Compound & Case & Method & Remark & Result \\
\hline
amorphous gallium zinc oxide with an atomic Ga:Zn ratio of 1:2 & Zn atom (bonded to 4 O; 2.83 Å from the defect) at interstitial H (charge -1; as H on metal; nearest metals Ga at 1.6 Å, Zn at 1.7 Å, Zn at 2.8 Å, Ga at 3.1 Å and Zn at 3.4 Å) & r2SCAN meta-GGA & such values missed their lab check; a learned potential made the glass; usually not the lowest form at this charge; includes a lasting rearrangement of the glass & C_Q(⁶⁷Zn) -28.7 MHz; electric-field-gradient (EFG) asymmetry η 0.10 \\
cubic diamond (carbon) & Sn–Be complex (Sn$_{\mathrm{C}}$–Be$_{\mathrm{C}}$), charge +1, spin 1/2, about Cs symmetry, nucleus: Be with 6 C at 1.67 to 1.85 Å and 1 Sn at 2.08 Å, part of the defect, 3.55 Å from the atom with the most spin & r2SCAN on HSE06 geometries & - & isotropic hyperfine coupling constant for ⁹Be 1.20 MHz; axial component b of the beryllium-9 hyperfine tensor (A∥ = A$_{iso}$ + 2b) -0.82 MHz; C$_{Q}$(⁹Be) 1.19 MHz; atomic spin population (Voronoi partitioning) 0.019 electrons \\
rutile TiO2 with 2 Al for Ti and 1 O vacancy in 8 formula units & lowest arrangement found, (101) film strained 50% of the way to the lattice of RuO2, space group P1 & r2SCAN+rVV10 & not checked against measurements; the film keeps a shear from its dopants' order & in-plane film strain due to the basal lattice mismatch (positive if tensile) -0.75 %; in-plane strain ε$_{c}$ imposed through lattice constant c (tensile > 0) 2.58 % \\
wurtzite AlN with Sr on 12.5% of the cation sites and Hf on 12.5% of the cation sites & stress-free, one quasi-random Al36Sr6Hf6N48 cell & r2SCAN+rVV10 & this method missed its lab check & square of the thickness-mode electromechanical coupling factor k$_{t}$ 6.3 % \\
YF3(010) with one added YF3 unit & reaction Y(hfac)* + 2 F* → YF2(hfac)(g) at the added Y atom (originally bonded to 6 F), 1.66 nm² cell & ωB97M-V//r2SCAN+rVV10 & not checked against measurements & energy cost of releasing the etch product from the surface into the gas phase 3.20 eV \\
a-In–Ga–Zn–O with cation ratio In:Ga:Zn = 2:1:1 & O atom (of a hydroxyl; neighbours Ga at 1.91 Å (which has 4 O), Zn at 2.00 Å (4 O), In at 2.47 Å (7 O); H at 0.981 Å; 0.98 Å from the defect) at interstitial H (charge -1; as a hydroxyl; nearest metals Ga at 2.2 Å, Zn at 2.3 Å, In at 2.4 Å, In at 3.0 Å and In at 3.0 Å) & HSE06 on r2SCAN geometries & such values missed their lab check; a learned potential made the glass; it may ionize in a larger cell; metals trap two of the electrons, and in HSE06 such forms are almost never as stable as charge +1 & C_Q (e²qQ/h) of ¹⁷O -5.41 MHz; electric-field-gradient (EFG) asymmetry η 0.32 \\
germanium (Ge) & substitutional Mo, at the measured lattice, charge 0, spin 1, about Td symmetry, nucleus: Mo with 4 Ge at 2.48 to 2.49 Å, part of the defect and with the most spin & HSE06 hybrid DFT & not checked against measurements & molybdenum-95 NQCC 0.00 MHz \\
clean Ti(0001) surface & O atom (in O2Ru; bonded to Ru, and to 3 Ti of the surface; one of 2 alike) of reacted RuO4 (split into ORu (on Ti) and 3 × O (on Ti)), coverage 0.84 per nm² & r2SCAN on r2SCAN+rVV10 geometries & other products may be lower & Bader effective charge of oxygen in the ground state -1.24 e; QTAIM charge of O in the presence of the core hole, including the hole's charge -0.81 e; ΔN$_{Bader}$ of the adsorbate (core-hole state minus ground state, overestimates charge transfer) 0.66 \\